{"formula": "Ba3MgBi2", "sg": "P4/mmm", "xc": "DFT (PBE)", "formation energy [eV/atom]": -0.68}
{"formula": "Ga2ZrBr6", "sg": "P21/c", "xc": "r²SCAN+rVV10", "mass that the first step gives off as Br [%]": 22.5}
{"formula": "RbTi3PbBi4", "sg": "P6/mmm", "case": "without spin polarization", "xc": "DFT (r2SCAN)", "formation energy [eV/atom]": -0.33}
{"formula": "Fr2GeH6", "sg": "R3m", "xc": "DFT (r2SCAN)", "volume [Å³/atom]": 22.3}
{"formula": "Co9P", "sg": "C2/m", "xc": "DFT (r2SCAN)", "formation energy [eV/atom]": -0.05}
{"formula": "Mn2NbSbO8", "sg": "Imm2", "xc": "DFT (PBE)", "formation energy [eV/atom]": -1.84}
{"formula": "LiTi4MoAl4", "sg": "P4/m", "xc": "DFT (r2SCAN)", "largest atomic moment [μB]": 0.65, "magnetisation [T]": 0.00, "size of the spin polarisation at Fermi level [%]": 0.0, "lead of parallel spins over the best other order [meV per magnetic atom]": -10}
{"formula": "Na4NiTaO6", "sg": "C2", "xc": "r²SCAN+U", "remark": "the magnetic order is undecided", "magnetic moment [μB/atom]": 0.00}
{"formula": "YPt2Si", "sg": "Pnma", "xc": "DFT (r2SCAN)", "magnetic moment [μB/atom]": 0.00}
{"formula": "Ni6H", "sg": "R-3", "xc": "DFT (r2SCAN)", "density [g/cm³]": 8.98, "energy above competing phases [meV/atom]": 62, "cohesive energy [eV/atom]": 4.26, "states at Fermi level [per eV per atom]": 1.16}
{"formula": "La2CoO2S2", "sg": "P42/nmc", "xc": "DFT (r2SCAN)", "density [g/cm³]": 5.45, "energy above competing phases [meV/atom]": 62, "cohesive energy [eV/atom]": 6.01}
{"formula": "LiTbMg4", "sg": "F-43m", "xc": "DFT (r2SCAN)", "remark": "4f moments left out", "magnetic moment [μB/atom]": 0.00}
{"formula": "FeRhO3", "sg": "P6_3/mmc", "xc": "r²SCAN+U", "magnetic moment [μB/atom]": 0.00}
{"formula": "SnGeS2", "sg": "Pmc2_1", "xc": "GW (G0W0@r²SCAN)", "theoretical band gap [eV]": 1.54}
{"formula": "Sm2SF4", "sg": "R-3m", "xc": "DFT (PBE)", "formation energy [eV/atom]": -3.60}
{"formula": "Ca2LaH7", "sg": "P3m1", "xc": "an optimally tuned hybrid with spin-orbit coupling", "theoretical band gap [eV]": 1.89}
{"formula": "Pt2PdSi", "sg": "Pnma", "xc": "DFT (PBE)", "bulk modulus [GPa]": 192}
{"formula": "Mg4O(SO4)3", "sg": "P-43m", "xc": "DFT (PBE)", "magnetic moment [μB/atom]": 0.00}
{"formula": "LaZnNS", "sg": "Cmc2_1", "xc": "r²SCAN+rVV10", "density [g/cm³]": 6.00, "cohesive energy [eV/atom]": 4.88}
{"formula": "LiOCN", "sg": "Cm", "xc": "r²SCAN+rVV10", "bulk modulus [GPa]": 41}
{"formula": "LuAc3Te6", "sg": "R-3c", "xc": "hybrid DFT (HSE06)", "theoretical least direct gap [eV]": 1.68}
{"formula": "GeH4", "sg": "I4_1/a", "xc": "r²SCAN+D4", "density [g/cm³]": 1.76, "energy above competing phases [meV/atom]": 106}
{"formula": "KMoCl4", "sg": "P-1", "xc": "r²SCAN+rVV10", "density [g/cm³]": 3.15, "energy above competing phases [meV/atom]": 19, "cohesive energy [eV/atom]": 3.65}
{"formula": "Bi2WO6", "sg": "Aea2", "measured": "Bi2WO6 (Pca21): density = 9.5 g/cm³", "xc": "r²SCAN+rVV10", "density [g/cm³]": 9.45, "cohesive energy [eV/atom]": 5.30}
{"formula": "Rb2AgI3", "sg": "Pnma", "measured": "density = 4.23 g/cm³ (K2AgI3 type, single crystal, measured density)", "xc": "HSEsol", "theoretical least direct gap [eV]": 3.64, "density [g/cm³]": 4.46, "energy above competing phases [meV/atom]": -15}
{"formula": "CsAgSe", "sg": "I4/mmm", "xc": "hybrid DFT (HSE06)", "theoretical least direct gap [eV]": 2.50, "density [g/cm³]": 3.82, "energy above competing phases [meV/atom]": -35}
{"formula": "Sc(HF2)F2", "sg": "R3", "xc": "hybrid DFT (HSE06)", "theoretical band gap [eV]": 9.04}
{"formula": "Ca13Ni2Zn4", "sg": "Immm", "xc": "DFT (r2SCAN)", "formation energy [eV/atom]": -0.07}
{"formula": "YCoN2", "sg": "P4/mmm", "xc": "DFT (r2SCAN)", "volume [Å³/atom]": 11.5}
{"formula": "GdCuSi", "sg": "P-6m2", "measured": "GdCuSi (AlB2 type, P6/mmm): saturation moment per atom = 2.3 μB", "xc": "DFT (r2SCAN)", "magnetic moment [μB/atom]": 2.47}
{"formula": "Ra2BiTaO6", "sg": "R-3", "xc": "hybrid DFT (HSE06)", "theoretical least direct gap [eV]": 3.79, "density [g/cm³]": 9.61, "energy above competing phases [meV/atom]": 6}
{"formula": "Sc5S6", "sg": "C2/m", "xc": "r²SCAN+rVV10", "magnetic moment [μB/atom]": 0.00}